DFT results

AlPdCoSc (space group F-43m), neutral antisite Co on the Al sublattice (Co(Al)), simulation box of 32 atoms by PBEsol → density of states N(E) averaged over approximately E_F ± 0.4 eV 0.724 states/eV per atom, degree of spin polarisation around E_F -10.29 %, cell spin magnetic moment 4.813 μ_B, maximum local spin moment 1.601 μ_B
YZr2Ga, (110) film, about 8 Å thick (on the ordered crystal's own axes) by PBEsol → work function 3.2 eV